Simulation summary

Formula; Symmetry; System; Theory; ΔE_sub [eV]
VRh; P4/mmm; Zr substituting for V, 1 in 16; r2SCAN+SOC; -0.46